DFT results

r2SCAN+rVV10 run on I-4 Cu2ZnGeTe4(100) on F-43m VFeSb(110) finished: work of separation = 1.84 J m⁻², smallest cross-interface atomic separation = 2.32 Å, dipole-induced potential shift at the interface = 0.44 eV
r2SCAN+rVV10 run on film of Pnma IrSi(011) on Fd-3m Si(100) (remark: this method failed a lab check: work of separation) finished: work of separation = 2.53 J m⁻²
HSE06 run on Si→Ge substitution at the Y3Si5(0001)/Si(111) junction interface, 1.3×10¹⁴/cm² (remark: an idealized interface; the same calculation in r2SCAN failed its lab check) finished: ΔE vs. main interface site (Si site, Si interior) = 0.14 eV, energy at the substitutional site in the third Si atomic layer relative to the main interface site = 0.16 eV, E(Si site, 1st atomic layer of Si) − E(main interface site) = 0.00 eV, energy for Si-site substitution in the second Y3Si5 atomic layer with respect to the main interfacial site = 0.00 eV, E(Si site, bulk Y3Si5) − E(main interface site) = -0.01 eV
r2SCAN+rVV10 with HSE06 band edges run on F-43m GaSb(100) on I-42d CuAlTe2(001), fit 2 (remark: not checked against measurements) finished: valence band lineup (GaSb measured from CuAlTe2) = 0.42 eV, conduction band lineup (GaSb measured from CuAlTe2) = -1.08 eV
r2SCAN+rVV10 run on F-43m AlAs(110) grown on Fd-3m Ge(110), lattice match 2 (remark: this method missed its lab check) finished: valence band lineup (AlAs measured from Ge) = -1.12 eV, conduction band lineup (AlAs measured from Ge) = 0.19 eV [measured: the interface of Ge with AlAs: valence band offset = 0.95 eV (Ge's edge is the higher), conduction band offset = 0.67 eV (AlAs's edge is the higher, average over several interfaces, amorphous or crystalline Ge, photoemission)]
r2SCAN+rVV10 run on film of Pnma GeS(100) on Pnma TaVO5(100) finished: work of separation = 0.17 J m⁻², smallest cross-interface atomic separation = 2.49 Å, dipole-induced potential shift at the interface = -1.22 eV
r2SCAN+rVV10 run on Ni(001)/V2O5(001) interface finished: equilibrium interface separation d_eq = 1.37 Å
r2SCAN with hybrid band edges run on Al0.8Hf0.2O1.16N0.29/GaN (remark: a learned potential made the glass; this method failed a lab check: barrier for electrons) finished: conduction band lineup (Al0.8Hf0.2O1.16N0.29 measured from GaN) = 2.015 eV
r²SCAN run on Ni2Si on a Si(001) substrate, with As segregation finished: interface energy per unit area = 1.17 J m⁻²
r²SCAN run on AuZn on a Si(001) substrate finished: interface energy per unit area = 0.68 J m⁻²
r2SCAN+rVV10 with HSE06 band edges run on C2/c Ta2O5(100) grown on Pnma GdAlO3(001) (remark: 4f levels left out) finished: valence band lineup (Ta2O5 measured from GdAlO3) = -0.31 eV, conduction band lineup (Ta2O5 measured from GdAlO3) = -2.46 eV
r2SCAN+rVV10 run on Fd-3m ScNi2(111) on P4/mmm MnPt(110) finished: work of separation = 3.78 J m⁻², smallest cross-interface atomic separation = 2.39 Å, Φ(ScNi2) − Φ(MnPt) = 0.25 eV
r2SCAN+rVV10 with HSE06 band edges run on P4bm Ba2TiSi2O8(110) grown on R-3m CaCN2(11-20) finished: valence band lineup (Ba2TiSi2O8 measured from CaCN2) = -2.60 eV, conduction band lineup (Ba2TiSi2O8 measured from CaCN2) = -1.59 eV
r2SCAN+rVV10 run on film of Pm-3m MgAg(100) on P3_121 GeO2(10-11) finished: smallest cross-interface atomic separation = 1.98 Å
r2SCAN+rVV10 run on F-43m ZnTe(100) grown on F-43m GaSb(100), lattice match 2 finished: valence band lineup (ZnTe measured from GaSb) = -0.43 eV [measured: the interface of GaSb with ZnTe: valence band offset = 0.34 eV (in size, crystalline ZnTe on GaSb(110), photoemission)]
HSE06 + spin-orbit coupling run on InAs0.8125P0.1875/GaSb on GaSb(001) finished: conduction band lineup (GaSb measured from InAs0.8125P0.1875) = 0.789 eV, valence band lineup (InAs0.8125P0.1875 measured from GaSb) = -0.593 eV, calculated energy gap of InAs0.8125P0.1875 = 0.393 eV, calculated energy gap of GaSb = 0.589 eV